DFT results

Ga<sub>3</sub>InPSb<sub>3</sub> (space group No. 25)
functional: DFT-HSE06
formation energy from the elements: -0.23 eV per atom

W2MoS3Se3 (space group Cm)
functional: SCAN+rVV10
remark: doubtful: it includes the strain energy of another functional's geometry
formation energy from the elements: -0.75 eV per atom

FeSc<sub>2</sub>Mg<sub>3</sub> (space group No. 123)
functional: DFT-r2SCAN
formation energy from the elements: -0.03 eV per atom

chalcopyrite AgInS2 (space group I-42d)
functional: SOGGA
formation energy from the elements: -0.40 eV per atom

Hg<sub>2</sub>PbMgS<sub>4</sub> (space group No. 8)
functional: SevenNet-l3i5 (machine-learned potential)
formation energy from the elements: -0.49 eV per atom

Ag2Pd3Zn (space group P4/mmm)
functional: DFT (LDA)
formation energy from the elements: -0.25 eV per atom

Ge<sub>3</sub>Bi<sub>2</sub>SeTe<sub>5</sub> (space group No. 160)
functional: vdW-DF3-opt1
formation energy from the elements: -0.14 eV per atom

AlNaTe<sub>2</sub> (space group No. 140)
functional: PET-MAD-S 1.6 (machine-learned potential)
formation energy from the elements: -0.85 eV per atom